* hexagonal Sr2Co6Al3Ga (P-6m2, No. 187): vdW-DF magnetic moment 0.3 μB/atom
* isoferroplatinum (FePt3), -0.8% (001) biaxial strain: MVS (remark: not the ground state) magnetic moment 1.3 μB/atom [measured: unstrained FePt3 (disordered fcc, Fm-3m): saturation moment per atom = 1 μB (disordered by cold working, low temperature)]
* monoclinic VSnSSe3 (Cm, No. 8), lattice fixed to that of ZrSnSSe3: optB86b-vdW magnetic moment 0.2 μB/atom
* trigonal VMo2S5Se (P3m1, No. 156), lattice fixed to that of WMo2S5Se: DFT-LDA magnetic moment 0.0 μB/atom
* MnPd2In (Fm-3m), +0.75% biaxial strain in the (001) plane: LAK magnetic moment 1.1 μB/atom
* rhombohedral Na3VH6 (R-3, No. 148), lattice fixed to that of Na3CrH6: HSE06 hybrid DFT magnetic moment 0.2 μB/atom
* FePtNi (I4mm), +0.8% biaxial strain in the (110) plane: AM05 magnetic moment 1.3 μB/atom
* tetragonal Mn2GaBi3 (P-4m2, No. 115): MS1 magnetic moment 1.3 μB/atom
* monoclinic BaMnSO (P21/m, No. 11): r2SCAN meta-GGA magnetic moment 0.0 μB/atom
* rhombohedral SrVF6 (R-3m, No. 166): LDA+U magnetic moment 0.1 μB/atom
* NiCN2 (P-6m2): B3LYP magnetic moment 0.0 μB/atom
* rhombohedral KSmTe2 (R-3m, No. 166): BEEF-vdW magnetic moment 1.3 μB/atom